Computed values

According to PBEsol, Pb4Ti2ZrSnO12 [Fmm2] (remark: doubtful: the cell and its end members may not have kept one structure) has an enthalpy of mixing ΔH_mix from the Pmm2 end members Pb₂TiSnO₆ and Pb₂TiZrO₆ of -8.396 meV per atom.